crystal	symmetry	system	method	remark	substitution energy [eV]
SnV₃	P4/mmm	lead substituting for tin, 1/8 substitution	HSE06	-	1.15
Au7Zn	Fm-3m	Al substituting for Zn, 1 in 4	LDA	doubtful: it includes the strain energy of another functional's geometry	-0.56
VTa₄Ti₃C₄	P3m1	niobium substituting for titanium (site 1 of 3), 1/12 substitution	HSE06	-	-0.04
LaBa₂SbO₆	C2/m	bismuth substituting for antimony, 1/4 substitution	BLYP+D3	doubtful: it includes the strain energy of another functional's geometry	2.10
strontium titanate	Imma	nickel substituting for titanium, 1/6 substitution	HSE06	doubtful: it includes the strain energy of another functional's geometry	8.45
open-framework silicon (Si24)	-	substitutional tungsten (site 2 of 3), 1/36 substitution	HSE06	doubtful: it includes the strain energy of another functional's geometry	3.94
Bi₆CaSr	P4/mmm	yttrium substituting for strontium, 1/4 substitution	r2SCAN	-	0.37
Ca3PtZn8	R-3m	Cu substituting for Zn (6-fold site), 1 in 32	HSE06	-	0.08
Al₄PdIr₃La₂	P4̄m2	cadmium substituting for palladium, 1/4 substitution	PBEsol	-	1.93
CuAg₆	I4/mmm	cadmium substituting for silver (site 1 of 3), 1/30 substitution	MACE-MPA-0 (machine-learned potential)	-	-0.21
Mo₁₃Nb₃	Amm2	rhenium substituting for molybdenum (site 6 of 7), 1/26 substitution	OFR2	doubtful: it includes the strain energy of another functional's geometry	-0.09
WC-type niobium nitride	P6̄m2	lithium substituting for niobium, 1/18 substitution	PBEsol	-	2.20